Compound; System; Functional; Remark; Result
the reaction MoCp(CO)* → Mo(CO)* + (Cp)* on Mo(321); -; RPBE//rev-vdW-DF2; this method puts whole depositions too far uphill; ΔE_r (each adsorbed species calculated separately) 0.19 eV
bare (0001) face of ruthenium; "reaction Ru(EtCp)2 → C14H17Ru* + H* (by C-H scission; Ru(EtCp)2 = bis(ethylcyclopentadienyl)ruthenium) at a full inhibitor layer of trimethoxy(propyl)silane (bound by Si(nPr)(OMe)3 → SiC6H15O3* + ½ H2; 1.9 per nm²), A = 1.57 nm² per cell"; rev-vdW-DF2//r2SCAN+rVV10; not checked against measurements; ΔE_r for forming the adsorbed products from the non-interacting reactants 0.21 eV
otherwise H-passivated Si(001)-2×1 surface with rebonded SB steps; "reaction BH2* + H* → BH* + H2(g) (elimination from an adsorbed fragment; the group's H leaves with the other site's H) at two neighbouring rebonded atoms at a step's foot (Si-BH2 and Si-H), A = 4.73 nm² per surface cell"; r2SCAN+rVV10; "not checked against measurements; a state with two lone dangling bonds may have a lower, spin-polarized form; other bonds change too; the initial surface has a lower form; the path's product lies well above the lowest; the surface rearranged as it relaxed"; reaction energy with products at infinite separation 1.55 eV
bare (111) face of copper; "reaction Hacac → C5H7O2* + H* (by C-H scission; Hacac = acetylacetone (enol)), A = 0.88 nm² per cell"; rev-vdW-DF2//r2SCAN+rVV10; not checked against measurements; ΔE_r for forming the adsorbed products from the non-interacting reactants -0.20 eV